aqueous [InF(H2O)5]²⁺, octahedral, singlet by B3LYP-D4/C-PCM with 12 explicit outer waters -> ⟨d(In–F)⟩ 2.098 Å, average In–OH₂ bond length 2.205 Å, number of solute–outer water hydrogen bonds with the solute as donor 10, number of H-bonds accepted from outer-shell waters 3